Computed values

Compound, Space group, System, Method, Result
Tl2Ag2HgZn3As4Se12, P1, (10-1) surface, DFT (r2SCAN), specific surface energy 0.2 J m⁻²
ZrNbC, "P4/nmm, no. 129", spin-orbit: if heavy, isotropic Eliashberg theory in r2SCAN, Tc from the isotropic Eliashberg equations using r2SCAN with any SOC correction applied 9.5 K
Rb2InGaTe4, I-42m, "temperature: 600, bands: hse06, carriers: electrons, doping: 19", "strained cells' levels (r2SCAN, without spin-orbit coupling)", conduction-band deformation potential 1.5 eV
Rb3Cu2ZnF9, "Cmcm, no. 63", -, hybrid DFT (HSE06), calculated Eg (direct) 4.30 eV